- amorphous InGaZnO4 of low density (5.24 g/cm³), O atom (bonded to 1 In and 2 Ga; 2.97 Å from the defect) at an O vacancy holding two H (charge 0; as two H on metals; the missing O was bonded to 2 Ga and 1 Zn; nearest metals Ga at 1.9 Å, Zn at 2.1 Å, Ga at 2.2 Å, In at 3.4 Å and Ga at 3.7 Å): DFT-r2SCAN (remark: such values missed their lab check; a learned potential made the glass) quadrupole coupling C_Q of ¹⁷O 3.10 MHz, field-gradient asymmetry η 0.37
- Ga2O3 with an amorphous structure, O atom (bonded to 3 Ga; 3.46 Å from the defect) at interstitial H (charge -1; as a hydroxyl; nearest metals Ga at 2.4 Å, Ga at 2.6 Å, Ga at 2.7 Å, Ga at 2.8 Å and Ga at 2.9 Å): DFT-r2SCAN (remark: such values missed their lab check; a learned potential made the glass; metals trap two of the electrons, and in HSE06 such forms are almost never as stable as charge +1; includes a lasting rearrangement of the glass) quadrupole coupling C_Q of ¹⁷O 6.23 MHz, field-gradient asymmetry η 0.25
- amorphous InGaZnO_x (In/Ga/Zn molar ratio 3/2/1), O atom (bonded to 3 In and 1 Zn; 2.55 Å from the defect) at interstitial H (charge +1; as a hydroxyl; nearest metals In at 2.5 Å, In at 2.7 Å, In at 2.7 Å, In at 2.9 Å and Ga at 2.9 Å): LAK on r2SCAN geometries (remark: such values missed their lab check; a learned potential made the glass) quadrupole coupling C_Q of ¹⁷O 3.18 MHz
- amorphous InGaZnO_x (In/Ga/Zn molar ratio 1/1/2), O atom (bonded to 2 In and 1 Zn; 3.07 Å from the defect) at an O vacancy holding one H (charge +1; as H on metal; the missing O was bonded to 1 Ga and 2 Zn; nearest metals Zn at 1.7 Å, Zn at 1.8 Å, Ga at 2.6 Å, Zn at 3.1 Å and Ga at 3.2 Å): DFT-r2SCAN (remark: such values missed their lab check; a learned potential made the glass) quadrupole coupling C_Q of ¹⁷O 3.40 MHz, field-gradient asymmetry η 0.56
- amorphous InGaZnO_x (In/Ga/Zn molar ratio 1/1/4), O atom (bonded to 1 In and 3 Zn; 3.49 Å from the defect) at interstitial H (charge -1; as a hydroxyl; nearest metals In at 2.4 Å, Zn at 2.5 Å, In at 2.6 Å, Zn at 2.6 Å and Ga at 3.5 Å): DFT-r2SCAN (remark: such values missed their lab check; a learned potential made the glass; it may ionize in a larger cell; metals trap two of the electrons, and in HSE06 such forms are almost never as stable as charge +1) quadrupole coupling C_Q of ¹⁷O 3.00 MHz, field-gradient asymmetry η 0.49
- amorphous InGaZnO_x (In/Ga/Zn molar ratio 10/1/1), O atom (bonded to 4 In at 2.18 to 2.26 Å), melt-quench model no. 2, without defects: r2SCAN with semicore states (remark: such values missed their lab check; a learned potential made the glass) quadrupole coupling C_Q of ¹⁷O 3.06 MHz
- amorphous InGaZnO_x (In/Ga/Zn molar ratio 2/1/2), O atom (neighbours Ga at 1.84 Å (which has 5 O), Zn at 1.91 Å (4 O), In at 2.13 Å (5 O); 2.62 Å from the defect) at interstitial H (charge -1; as H on metal; nearest metals Zn at 1.8 Å, In at 1.9 Å, Zn at 2.4 Å, In at 3.3 Å and Zn at 3.4 Å): LAK on r2SCAN geometries (remark: such values missed their lab check; a learned potential made the glass; usually not the lowest form at this charge) quadrupole coupling C_Q of ¹⁷O 3.86 MHz, field-gradient asymmetry η 0.76
- amorphous In-Ga-Zn oxide (In:Ga:Zn = 5:1:6), O atom (bonded to 2 In and 1 Zn at 1.95 to 2.07 Å), defect-free, quenched sample 1: HSE06 on r2SCAN geometries (remark: such values missed their lab check; a learned potential made the glass) quadrupole coupling C_Q of ¹⁷O 4.10 MHz